First-principles data

| formula | symmetry | system | functional | result |
|---|---|---|---|---|
| Cu16Ge6NiZn (010) | Pm | spin-paired calculation | r2SCAN | γ_surf 1.07 J/m2 |
| Au2Nb3Pt3 (001) | P4_2/n | - | r2SCAN | γ_surf 1.80 J/m2 |
| B3FO5Sr | P2_1 | - | r2SCAN | magnetic moment 0.00 Bohr magnetons per atom |
| Ag2CdGeTe4 | I-42m | - | r²SCAN+rVV10 | incompressibility 46 GPa |